formula; system; theory; remark; result
α-cristobalite SiO2(101) with 4.9 Si-CH3 per nm² and adsorbed GeH4; coverage 0.61 × 10¹⁴ cm⁻², molecular state; ωB97M-V//r2SCAN+rVV10; not checked against measurements; adsorption energy (negative if bound) -0.21 eV
InGaZnO4 (amorphous, quench rate = 270 K/ps); "11 non-hydroxyl O atoms (those within 4 Å of the defect) at interstitial H (charge +1; as a hydroxyl; nearest metals In at 2.4 Å, In at 2.6 Å, Zn at 2.8 Å, Zn at 2.8 Å and Ga at 2.8 Å)"; r²SCAN; "not checked against measurements; a learned potential made the glass; without the cell's charged background, about 0.2 eV higher per unit of positive charge"; average defect-induced change in the initial-state O 1s binding energy of the same atoms 0.20 eV